First-principles data

r2SCAN+rVV10 run on NiPt2Y3 (001) (P2_1/m), 10.5 Å film finished: calculated band gap = 0.00 eV
r2SCAN+rVV10 run on SnGe6Si (I-4) finished: calculated widest DOS gap near the Fermi level EF = 0.372 eV, calculated HOMO-LUMO energy gap ΔEHL = 0.372 eV
WC run on Y2Pd4Sn (R-3m), (10-11) surface, 7.7 Å film (remark: doubtful: it includes the strain energy of another functional's geometry) finished: specific surface energy = 1.43 J m⁻²
optB86b-vdW run on 24R-carborundum finished: calculated widest DOS gap near the Fermi level EF = 1.758 eV, calculated HOMO-LUMO energy gap ΔEHL = 1.758 eV; vs experimental value: band gap = 2.73 eV (24R, 8 K, exciton energy gap)
HSE06 run on Ag3Pt (Pm-3m), Al substituting for Ag, 1 in 24 finished: density of states N(E) averaged over approximately EF ± 0.4 eV = 0.196 states/eV per atom
r2SCAN run on Al4CuPdCa2 (010) (Amm2), 10.4 Å film finished: calculated band gap = 0.00 eV
r2SCAN+rVV10 run on lanthanum(III) tungstate (La2W3O12) (C2/c), Pt substituting for W (4-fold site), 1 in 6 (remark: doubtful) finished: calculated widest DOS gap near the Fermi level EF = 1.539 eV
BEEF-vdW run on V2Ti5C3 (R-3m), O substituting for C (site 1 of 2), 1 in 12 (remark: doubtful: it includes the strain energy of another functional's geometry) finished: substitution energy = -3.99 eV
MACE-MPA-0+D3(BJ) (machine-learned potential) run on Rb2TlTb3S6 (C2/m) finished: E_form = -1.87 eV atom⁻¹
MS-B86bl run on Al2Mg6Sr (P4/mmm), neutral interstitial N, 72-atom cell finished: density of states N(E) averaged over approximately EF ± 0.4 eV = 0.436 states/eV per atom
PBEsol run on LaSrO4 (010) (Cm), 8.1 Å film finished: specific surface energy = 0.75 J m⁻²
optB86b-vdW run on HfTaGe (P4/nmm), (001) surface, 22.2 Å film finished: E_vac − EF = 3.24 eV